monoclinic HfO2 [P2_1/c], Va_O-Ti_Hf pair, charge 0, spin 1, on the O site with 3 Hf at a mean 2.08 Å, about C1 symmetry, nucleus: Hf with 7 O at 2.06 to 2.26 Å, 3.33 Å from the atom with the most spin by r2SCAN on HSE06 geometries => net spin on the atom (in its Voronoi cell) 0.010 electrons
gas-phase reaction Ir(thd)(CO)2 → Ir(thd)(CO) + CO, thd: 2,2,6,6-tetramethyl-3,5-heptanedionato by ωB97M(2)//PBE0-D3(BJ) (remark: not checked against measurements) => bond dissociation enthalpy at 298 K 292.6 kJ/mol
the gas-phase dissociative ionization e⁻ + Ir(OAc)3 → Ir(OAc)2⁺ + OAc + 2 e⁻ by B2GP-PLYP-D3(BJ)//ωB97X-D3(BJ) (remark: not checked against measurements) => thermochemical threshold energy at 0 K 11.36 eV
Ge(100)-(2×1), with one Cl on each dimer atom, etch step (*Ge)GeCl3 + H(g) → *Ge• + GeHCl3(g) (H• breaking the last Ge-Ge back bond; once the site has reacted with 2 Cl2), 1.28 nm² cell by r2SCAN+rVV10 (remark: includes the strain of a crowded layer) => Ge-H distance at the transition state (a bond that the reaction forms) 2.03 Å, Ge-Ge distance at the transition state (a bond that the reaction breaks) 2.59 Å, lower bound on the transition state's imaginary frequency 253 cm-1
diamond cubic Si, Ga_Si defect, charge -1, no free-carrier scattering, 1e20 defects/cm³ by r2SCAN + T-matrix and Boltzmann transport (remark: this method missed its lab check on dopants that give free carriers) => mean phonon-defect scattering rate from the force-constant change alone (1 THz) 0.0069 ns⁻¹, mean phonon-defect scattering rate from the force-constant change alone (1.5 THz) 0.035 ns⁻¹, mean phonon-defect scattering rate from the force-constant change alone (2 THz) 0.12 ns⁻¹, mean phonon-defect scattering rate from the force-constant change alone (3 THz) 1.3 ns⁻¹, mean phonon-defect scattering rate from the force-constant change alone (4 THz) 19 ns⁻¹, mean phonon-defect scattering rate from the force-constant change alone (6 THz) 21 ns⁻¹
hcp Ru(11-20) with 7.5 × 10¹⁴ N atoms/cm², randomly deposited and annealed, mean of 2 samples, 80 Å² surface cell by PBEsol + Boltzmann transport (remark: the same calculation in r2SCAN missed its lab check) => diffuseness 1 - p of electron scattering (share of drift momentum lost, 0 if specular) 0.804, added resistivity times thickness per surface of a thick film (averaged over current directions) 6.22 μΩ cm nm, added resistivity times thickness per surface of a thick film (current along [0001]) 3.52 μΩ cm nm, added resistivity times thickness per surface of a thick film (current along [1-100]) 8.92 μΩ cm nm
clean (110)-oriented NiAl surface, Cl atom (bonded to Ti, and to Al of the surface; one of 4 alike) of intact adsorbed TiCl4, coverage 1.08 per nm² by r2SCAN ΔSCF on r2SCAN+rVV10 geometries (remark: its lab check passed, but had no case like this) => core-level Cl 2p3/2 binding energy (from the Fermi level, calibrated to one measured line) 198.75 eV
gaseous RuI2, name: ruthenium diiodide by CCSD(T)//ωB97X-D3(BJ) (remark: not checked against measurements) => vertical ionization energy 8.91 eV, adiabatic electron affinity 2.98 eV
single gas-phase pair of neutral He and Au atoms, lowest electronic state found, spin-unrestricted by scalar-relativistic r2SCAN => net number of unpaired spins (0.1 Å apart) 1, net number of unpaired spins (0.125 Å apart) 1, net number of unpaired spins (0.15 Å apart) 1, net number of unpaired spins (0.2 Å apart) 1, net number of unpaired spins (0.25 Å apart) 1, net number of unpaired spins (0.3 Å apart) 1
HBr-adsorbed bixbyite In2O3(111) (3.4 HBr/nm², initially bare), 1.78 nm² cell by r2SCAN+rVV10 => mean Bader charge before the modification (surface In bonded to 1 Br of the added atoms) 1.89 e, mean Bader charge after the modification (surface In bonded to 1 Br of the added atoms) 1.90 e, mean length of the intact back bonds to O before the modification (surface In bonded to 1 Br of the added atoms) 2.151 Å, mean length of the intact back bonds to O after the modification (surface In bonded to 1 Br of the added atoms) 2.193 Å
GeSi3 [P-4m2], N on Ge's site, an ordered alloy, with the pure elements as reservoirs by rev-vdW-DF2 with HSE06 band edges (remark: not checked against measurements) => formation energy with Fermi level in mid gap 1.11 eV, most stable charge with Fermi level in mid gap 1 e
clean Si(001)-(2×1) with one subsurface Sb atom just below the reaction site, reaction SiH3CH3(g) → SiH2CH3* + H* (dissociative adsorption) at the two atoms of one dimer (bare Si and bare Si), 2.36 nm² cell by transition-state theory on RPBE//r2SCAN+rVV10 (remark: r2SCAN+rVV10 missed its lab check on barriers) => log10 of the rate of crossing the barrier in s⁻¹ (from the gas at 1 Torr, per free site, 400 °C) -1.6, log10 of the rate of crossing the barrier in s⁻¹ (from the gas at 1 Torr, per free site, 600 °C) -0.8, log10 of the rate of crossing the barrier in s⁻¹ (from the gas at 1 Torr, per free site, 800 °C) -0.3, log10 of the rate of crossing the barrier in s⁻¹ (from the gas at 1 Torr, per free site, 1000 °C) 0.1
O in place of one Co atom 3.8 Å below the Si-terminated CoSi2(111) surface, O relaxes off the site by r2SCAN+rVV10 on rescaled rev-vdW-DF2 geometries (remark: the same calculation in rev-vdW-DF2 missed its lab check on pure metals; the thin clean slab is slightly more stable with its upper planes slid) => substitution energy (O taken from gaseous H2O minus H2, Co returned to ferromagnetic solid Co) 1.95 eV
hydrogenated amorphous silicon carbonitride (SiCN:H) with 39% H (modelled as Si36N22C28H54), reaction Si-N + H2 → Si-H + H-N of one molecule with one Si-N bond, at one 1.77 Å bond picked as typical, with the attacked Si bonded to 1 N and 3 C, and the leaving N to 3 Si at angles of 113° and 119° to the bond, in the product by r2SCAN+rVV10 (remark: the glass is a bond-switching model) => distance from the attacked Si to the leaving N 3.18 Å, distance from the attacked Si to the molecule's attacking H 1.47 Å, distance from the molecule's attacking H to the transferred H 1.92 Å, distance from the leaving N to the transferred H 1.02 Å
dried a-SiO2 with strained, exposed Si atoms and 1.4 free OH groups per nm², surface O atom (bonded to Si, and to Al of the adsorbate; 1.0 Å below the adsorbate-free surface's top heavy atom) beside reacted AlMe3 (split into C2H6Al (on O) and CH3 (on Si)), coverage 0.69 per nm² by r2SCAN+rVV10 (remark: one small patch, and a learned potential made the glass; the surface is metastable, as it has a lower form; other products may be lower) => bond length O-Si 1.58 Å, bond length O-Al (to the adsorbate) 1.73 Å
gaseous Zn(OEt), name: ethoxozinc by ωB97M-V//ωB97X-D3(BJ) (remark: the ion is at best metastable) => change in the cation's energy on relaxing from the neutral's geometry -0.17 eV
gaseous SnMe3(NH2), name: amidotrimethyltin by CCSD(T)//ωB97X-D3(BJ) (remark: not checked against measurements; the ion is at best metastable) => adiabatic electron affinity -0.54 eV, anion vertical detachment energy 0.64 eV
non-crystalline In–Ga–Zn oxide with [In]:[Ga]:[Zn] = 1:2:1, In atom (bonded to 6 O at 2.11 to 2.30 Å), defect-free, quenched sample 1 by r2SCAN meta-GGA (remark: such values missed their lab check, which had only other elements; a learned potential made the glass) => quadrupole coupling C_Q of ¹¹⁵In -90 MHz, field-gradient asymmetry η 0.76
BO* → B* + O* on Al/Ir-terminated IrAl(110) by r2SCAN+rVV10//rev-vdW-DF2 (remark: not checked against measurements) => reaction energy (each species adsorbed separately) 0.89 eV
an isolated pair of neutral Y and Sn atoms, lowest electronic state found, the interaction energy over the bare nuclei's repulsion by scalar-relativistic r2SCAN (remark: not checked against measurements) => screening function (1.3 Å apart) 0.00333, screening function (1.4 Å apart) 0.00245, screening function (1.5 Å apart) 0.00179, screening function (1.6 Å apart) 0.00128, screening function (1.8 Å apart) 0.000611, screening function (2 Å apart) 0.000233
gaseous P(OEt)⁺, cation of: ethoxophosphorus by ωB97M-V//ωB97X-D3(BJ) => ground-state spin multiplicity 2
Cl at the coincidence interface of Rh(111) with Ta-terminated WC-type TaN(0001), one solute atom per 1.00 nm², matched at 16:13 surface cells, rotated by 13.9°, TaN strained by 1.5% and 1.5% by r2SCAN meta-GGA (remark: this method missed its lab check; an idealized interface, with no sites tried inside the TaN; the host has moments that may be an artifact; the conductor would break within itself first) => Rice-Wang change in the work of separation per solute atom (negative if embrittling) (solute on the Rh fracture surface) -4.32 eV, change in the work of separation per area (solute on the Rh fracture surface) -0.69 J/m²
diamond (C), Tc_C defect, in its lowest form at each charge by HSE06 hybrid DFT => change in formation energy at a hydrostatic volume change of -1.5% (charge +1, Fermi level at the valence band top) 583 meV, change in formation energy at a hydrostatic volume change of +1.5% (charge +1, Fermi level at the valence band top) -568 meV, change in formation energy at -2% biaxial strain in the (001) plane in the most favourable orientation (charge +1, Fermi level at the valence band top) 1492 meV, change in formation energy at +2% biaxial strain in the (001) plane in the most favourable orientation (charge +1, Fermi level at the valence band top) -1092 meV, change in formation energy at -1% strain under uniaxial stress along [110] in the most favourable orientation (charge +1, Fermi level at the valence band top) 380 meV, change in formation energy at +1% strain under uniaxial stress along [110] in the most favourable orientation (charge +1, Fermi level at the valence band top) -275 meV
gaseous ZnMe(CH2SiMe3), name: methyl(trimethylsilylmethyl)zinc by PBE0-D3(BJ)//ωB97X-D3(BJ) => vertical ionization energy 8.67 eV